DFT results

Ir2PdGa3 [P4/mmm], (101) surface, 8.4 Å film by HSE06 -> workfunction 4.14 eV
ordered Cd0.875Hg0.125S0.875Se0.125 [Cm], neutral Cd vacancy defect (VCd) (site 2 of 5), 32-atom cell, from the pure elements by PBEsol (remark: doubtful) -> E_f 3.85 eV
NbWMo [I4mm], (110) surface plane, 11.2 Å film by N12 (remark: doubtful) -> N(E) within ~0.2 eV of EF 0.697 states/eV per atom
Pd4Au3In2 [C2/m], (001) surface plane, 8.3 Å film by MVS -> theoretical electronic band gap 0.00 eV
HfSnS4, P on the S site (PS) (next to 1 Hf and 2 Sn) in a sheet, 12.5% P by HISS -> theoretical largest energy gap near the Fermi level 1.657 eV, theoretical energy gap between occupied and unoccupied states 1.657 eV, net spin magnetisation per cell 1 μ_B, maximum local spin moment 0.535 μ_B
A15 Mo3Ge [Pm-3n], Fe on the Ge site (FeGe), 1 in 8 by r2SCAN -> N(E) within ~0.4 eV of EF 0.514 states/eV per atom, DOS spin polarization near EF -7.46 %, maximum local spin moment 2.921 μ_B
Ta8Nb [I4/mmm], (110) surface, 13.9 Å film by r2SCAN -> surface energy per unit area 2.60 J m-2
V3CrAl2C2 [P3m1] by PBEsol -> N(E) within ~0.2 eV of EF 0.593 states/eV per atom, isotropic shear modulus μ (Hill approximation) 141.4 GPa, polycrystalline Young's modulus (Hill) 339.1 GPa, elastic stiffness c11 364.0 GPa, elastic stiffness c12 80.66 GPa, elastic stiffness c13 115.4 GPa
Cd2HgS3 [Cmc21], (010) surface plane, 3.6 Å film by TM (remark: doubtful: it includes the strain energy of another functional's geometry) -> surface energy per unit area 0.32 J m-2
Mn2Fe2Co [R3m], (11-20) surface plane, 6.1 Å film by PBEsol (remark: doubtful) -> average nearest-neighbor distance ⟨dNN⟩ 2.350 Å, slab thickness d between the centres of the outermost atoms 4.994 Å, separation of the closest pair of atoms 2.314 Å
RbTlI2 [R3m] by MACE-MPA-0 (machine-learned potential) -> elastic stiffness c44 6.86 GPa, ν_VRH 0.302, longitudinal wave speed cL in a polycrystal 2.001 km/s, polycrystalline transverse sound velocity 1.065 km/s, θD^el 96.92 K
Co5Ni2 [C2/m], (001) surface plane, 5.4 Å film by vdW-DF2 -> total magnetic moment per atom 1.43 Bohr magnetons per atom
Co2CuAg4Al [P4mm] by MACE-MPA-0 (machine-learned potential) -> formation energy 0.13 eV per atom
Mg2TiAu3 [P4/mmm] by r2SCAN -> cell length a 3.159 Å, c-axis lattice parameter 10.43 Å, crystallographic density Dx 10.97 g/cc, average nearest-neighbor distance ⟨dNN⟩ 2.827 Å, separation of the closest pair of atoms 2.824 Å
ZrPtSe2Te2 [P-3m1], neutral Se vacancy defect (VSe), 24-atom cell by r²SCAN+D3(BJ) -> average outward displacement of the defect's nearest neighbors 0.350 Å, max. displacement of host atoms 0.426 Å
Co2AlSi2 [P-3m1] by HSE06 -> N(E) within ~0.4 eV of EF 0.232 states/eV per atom